With r²SCAN, we obtain for Ti4NiBi2 (space group I4/mcm) a mean Ti Bader volume of 12.6 Å^3, a mean Ni Bader volume of 17.4 Å^3 and a mean Bi Bader volume of 34.1 Å^3.
With r²SCAN, we obtain for CsK2Yb(PO4)2 (space group P-3m1) a pressure coefficient of the band gap dE_g/dP of 17.3 meV/GPa, a calculated band gap volume deformation potential of -0.99 eV, a calculated volume deformation potential of the minimum direct band gap of -1.02 eV, a volume dependence of the magnetic moment, ∂ln m/∂ln V of 0.02 and a bulk modulus of 57.0 GPa.
With r2SCAN+U, we obtain for Co3OF5 (space group P-1) a nearest-neighbour Co–O distance of 1.73 angstrom and a nearest-neighbour Co–F distance of 1.96 angstrom.
Calculations on Sr2Pt3O8 (space group C2/m) with r²SCAN yield a second-order elastic constant C44 of 45.6 GPa, a second-order elastic constant C55 of 47.8 GPa, a second-order elastic constant C66 of 21.5 GPa, a second-order elastic constant C15 of -6.7 GPa, a second-order elastic constant C25 of -7.8 GPa and a second-order elastic constant C35 of -8.5 GPa.
With r²SCAN, we obtain for Zr2CuGa3 (space group Fmmm) a reflectance (λ = 450 nm) of 44 %, a reflectance (λ = 550 nm) of 48 %, a reflectance (λ = 633 nm) of 50 % and a reflectance (λ = 650 nm) of 50 %.
With r2SCAN+rVV10, we obtain for C12H10Cl2HgN2O4 (space group P-1) a second-order elastic constant C24 of -7.1 GPa, a second-order elastic constant C25 of 2.9 GPa, a second-order elastic constant C26 of -5.9 GPa, a second-order elastic constant C34 of -9.2 GPa, a second-order elastic constant C35 of 6.0 GPa and a second-order elastic constant C36 of -7.6 GPa.
With r2SCAN+U, we obtain for CoSc2TiO6 (space group R3) an O 2p PDOS per atom integrated over occupied states of 5.0 and an O 2p-band center vs. VBM (occupied states) of -2.73 eV.
Measurements on CaAl2Si2O8 (P-1) find a shear modulus of 39.9 GPa (anorthite, single crystal, 298 K, isotropic average), a Young's modulus of 99 GPa (Ca-feldspar), a Poisson's ratio of 0.303 (Ca-feldspar), a density of 2.8 g/cm³ (anorthite, specific gravity) and a bulk modulus of 83.4 GPa (anorthite, single crystal, 298 K, pressure derivative fixed at 4, single-crystal X-ray diffraction). With r²SCAN, we obtain for anorthite (CaAl2Si2O8) (space group P-1) a shear elastic modulus of 43.7 GPa, a Young's modulus of 113 GPa, a Poisson ratio (ν) of 0.29, a volumetric mass density of 2.77 g/cm³, a bulk modulus of 87.1 GPa and a universal anisotropy index A^U of 0.74.